LaAg8Sn3 [P3m1] was studied in DFT (r2SCAN), where its maximum ρλ over the transport axes equals 27.9 ×10⁻¹⁶ Ω m².
Cs2AgFe3F12 [P-1] was studied in r²SCAN+U, where its magnetization M equals 0.3 Bohr magnetons per atom.
K3Y3TiS8 [R-3m] was studied in r²SCAN+rVV10, where its main component Vzz of the EFG tensor at Ti equals 0.122 ×10²¹ V/m², its Ti-site field-gradient asymmetry parameter equals 0.00, its magnitude of the Ti quadrupole coupling constant equals 0.729 MHz and its max. NQR freq. (Ti) equals 0.156 MHz.
TlHgAlF6 [Imma] was studied in DFT (r2SCAN), where its theoretical smallest direct gap including spin–orbit coupling (SOC) equals 3.36 eV.
Within DFT (r2SCAN), ZnGaON [Pca21] is found to have a Bader volume averaged over Zn sites of 10.6 Å3, a Bader volume averaged over Ga sites of 9.1 Å3, a Bader volume averaged over O sites of 12.9 Å3 and a Bader volume averaged over N sites of 13.7 Å3.
Cu2GaS3 [Imm2] was studied in DFT (r2SCAN), where its theoretical band gap equals 0.0 eV.
Ca3Ag9Ga2 [Immm] was studied in DFT (r2SCAN), where its main component Vzz of the EFG tensor at Ga equals -4.71 ×10²¹ V/m², its Ga-site field-gradient asymmetry parameter equals 0.91, its magnitude of the Ga quadrupole coupling constant equals 19.5 MHz and its max. NQR freq. (Ga) equals 11.0 MHz.
Cs2CaRuH6 [P-3m1] was studied in DFT (r2SCAN), where its main component Vzz of the EFG tensor at Cs equals 11.7 ×10²¹ V/m², its Cs-site field-gradient asymmetry parameter equals 0.00, its magnitude of the Cs quadrupole coupling constant equals 0.967 MHz, its max. NQR freq. (Cs) equals 0.207 MHz, its main component Vzz of the EFG tensor at Ca equals -10.8 ×10²¹ V/m² and its Ca-site field-gradient asymmetry parameter equals 0.00.
LaAg9Zn3 [C2/m] was studied in DFT (r2SCAN), where its width of the hyperbolic frequency range equals 0.00 eV and its ⟨ε2^inter⟩ (800–2500 nm) equals 51.
Within r²SCAN+U+rVV10, MnO2 [R-3m] is found to have an electron band mass of 0.98 m_0.
Within r²SCAN+rVV10, CsTmSiS4 [P212121] is found to have an energy separation between the two highest valence bands of 0.00 eV.
Within DFT (r2SCAN), Pr4O3Br4 [Pmm2] is found to have a c-axis electron effective mass of 0.74 m_0, an electron effective mass along [100] of 0.96 m_0 and an electron m* (∥ b) of 3.2 m_0.